1. Au2SO4 [Fddd]: DFT-HSE06 calculated lowest direct bandgap 2.560 eV